the tetragonal CoCdAs (1 0 0) surface (P4/nmm) (film thickness 6.0 Å) was studied in MACE-MPA-0 (machine-learned potential), where its surface energy equals 0.63 J m-2.

the tetragonal Nb3B2 (1 0 0) surface (P4/mbm) (film thickness 12.3 Å) was studied in DFT (LDA), where its DOS within ~0.2 eV of E_F equals 0.523 states/eV per atom.

Within DFT (LDA), the (10-11) surface of 3R-CaSi2 (R-3m) (9.7 Å film) is found to have an E_vac − E_F of 4.12 eV.

A neutral N interstitial in Si (Ia-3) (32-atom cell, from the pure elements) was studied in DFT-PBE, where its E_f equals 0.06 eV.

An atomically thin sheet of rhombohedral CdI2 (cadmium diiodide) (R3m) (3-layer) was studied in PBE+D3(BJ), where its harmonic mean of the directional hole effective masses equals 0.600 mₑ.

Within DFT-PBE, trigonal NaCuCl2 (P3m1) is found to have a C44 of 0.49 GPa.

Within DFT-PBEsol, the monoclinic CoFe (0 0 1) surface (P2/c) (film thickness 5.7 Å) is found to have a surface energy of 2.92 J m-2.

orthorhombic GeWO5 (Pmma) was studied in rVV10, where its calculated band gap equals 0.26 eV.

Zr3N4 (I-43d) was studied in DFT-r2SCAN, where its cell volume per atom equals 15.9 Å^3/atom.

Within PW91, Cd replacing Sb (site 4 of 4) in monoclinic ordered Ba0.5Ca0.5Sb2 (Pm) (1-in-16 replacement) (remark: doubtful: it includes the strain energy of another functional's geometry) is found to have a substitution energy E_sub of 0.18 eV.

Within HSE06@PBE, trigonal GaBP2 (P3m1) is found to have a calculated band gap of 1.07 eV.

Se replacing S (site 1 of 3) in monoclinic Pb3Sn2S5 (C2/m) (1-in-15 replacement) was studied in DFT-r2SCAN (remark: doubtful: the cells may differ in a second way, such as a distortion that only some of them made, so their differences needn't come from the stated change), where its unit cell dimension a equals 13.91 Å, its lattice parameter b equals 4.184 Å, its unit-cell parameter c equals 10.36 Å, its average bond length at the dopant site (6 nearest neighbors) equals 3.044 Å and its change in cell volume per atom equals 2.042 %.